First-principles data

slab model of the orthorhombic Pca21 Hf0.5Zr0.5O2 (001) surface (free-standing, 6 cation layers), polar c axis, alternating Hf and Zr planes, 2 NH3 adsorbed on each surface per 26 Å² cell, surfaces labeled by the as-cut polarization; one-shot HSE06 on r2SCAN+rVV10 orbitals and geometries (remark: not checked against measurements; the film left that phase as it relaxed, and what it became depends on the search); surface excess energy per unit area relative to the parent crystal and gaseous NH3 at 0 K, averaged over both sides 0.653 J m⁻²; formation energy relative to monoclinic P21/c bulk and gas-phase NH3 at 0 K 246.4 meV per cation